Simulation summary

Compound; Case; Theory; Remark; log10 relative uptake rate (H-terminated Ge vs. SiO2, 400 °C, lower limit); log10 relative uptake rate (H-terminated Ge vs. SiO2, 500 °C, lower limit); log10 relative uptake rate (H-terminated Ge vs. SiO2, 600 °C, lower limit); High end of the range of log10(rate of uptake on Ge with H termination / rate on SiO2) at 400 °C; High end of the range of log10(rate of uptake on Ge with H termination / rate on SiO2) at 500 °C; High end of the range of log10(rate of uptake on Ge with H termination / rate on SiO2) at 600 °C
hydrogen-terminated germanium (100) (2×1, one hydrogen per dimer atom) compared to amorphous SiO2 with 4.1 OH groups per square nanometer; initial uptake of PH3 with no inhibitor, partial pressure of the precursor: 10 Pa; transition-state theory on HSE06-D3(BJ)//r2SCAN+rVV10 (no better than guessing on published processes); "r2SCAN+rVV10 missed its lab check on sticking probabilities; first steps on ideal surfaces, not a film's selectivity; one patch of a glass that a learned potential made; the limits are for a further step that takes 1 s or no time; the slab has a lower form; this approach missed its lab check on selectivity"; 2.6; 0.5; 0.4; 9.8; 9.7; 8.7